First-principles data

Be5MgS4Te2 (space group P3m1); MACE-MPA-0 (machine-learned potential); elastic constant C44 28.19 GPa; Poisson's ratio (Hill average) 0.287; longitudinal speed of sound in a polycrystal 5.800 km/s; transverse speed of sound in a polycrystal 3.170 km/s; elastic Debye temperature 395.7 K
trigonal AlInBaGe2 (space group P3m1, trigonal); MACE-MPA-0 (machine-learned potential); elastic constant C44 13.95 GPa; Poisson's ratio (Hill average) 0.325; longitudinal speed of sound in a polycrystal 3.572 km/s; transverse speed of sound in a polycrystal 1.818 km/s; elastic Debye temperature 201.0 K